Calculated properties

amorphous tungsten-aluminum-zirconium-boron (68 at.% W, 14 at.% Al, 6 at.% Zr and 12 at.% B); r²SCAN (remark: a learned potential made the glass); 300 K resistivity by the Kubo-Greenwood (KG) method: 178 μΩ-cm
amorphous tungsten-nickel (76 at.% W and 24 at.% Ni); r²SCAN (remark: a learned potential made the glass; some cells are partly ordered); 300 K resistivity by the Kubo-Greenwood (KG) method: 141 μΩ-cm
amorphous Zr74B17Si9; r²SCAN (remark: a learned potential made the glass); 300 K resistivity by the Kubo-Greenwood (KG) method: 189 μΩ-cm
amorphous Zr67Cu28Al5; r²SCAN (remark: a learned potential made the glass); 300 K resistivity by the Kubo-Greenwood (KG) method: 165 μΩ-cm
amorphous Mo74Si26; r²SCAN (remark: a learned potential made the glass); 300 K resistivity by the Kubo-Greenwood (KG) method: 153 μΩ-cm
melt-quenched amorphous tungsten-molybdenum-nitrogen (55 at.% W, 40 at.% Mo and 5 at.% N); r²SCAN (remark: a learned potential made the glass; some cells are partly ordered); 300 K resistivity by the Kubo-Greenwood (KG) method: 132 μΩ-cm
amorphous copper-calcium-boron (56 at.% Cu, 32 at.% Ca and 12 at.% B); r²SCAN (remark: a learned potential made the glass); 300 K resistivity by the Kubo-Greenwood (KG) method: 159 μΩ-cm
amorphous nickel-iridium-phosphorus (64 at.% Ni, 18 at.% Ir and 18 at.% P); r²SCAN (remark: a learned potential made the glass); 300 K resistivity by the Kubo-Greenwood (KG) method: 121 μΩ-cm